[PBE] tetragonal Ir-Pt-Co-Al compound IrPtCoAl₃ (P4mm, No. 99) (remark: doubtful: the average over energy may be far from the value at the Fermi level itself, and can even change the other way): density of states N(E) averaged over approximately EF ± 0.2 eV = 0.390 states/eV per atom
[HSE06@PBE] NaCl-type CaTe, uniaxially strained by -1% along [001]: calculated direct band gap = 3.524 eV
[PBE] monoclinic Hf₂TiVO₈ (hafnium titanium vanadium oxide) (P2/m, No. 10): lattice constant a = 4.705 Å, b-axis lattice constant = 3.125 Å, c = 9.413 Å, D_calc = 7.005 g/cm3, average nearest-neighbor distance = 1.983 Å, conventional unit cell angle β = 90.68 deg
[PBEsol] LaB2 (P6/mmm), +1.5% biaxial strain in the (11-20) plane: cell volume per atom = 13.5 Å³ per atom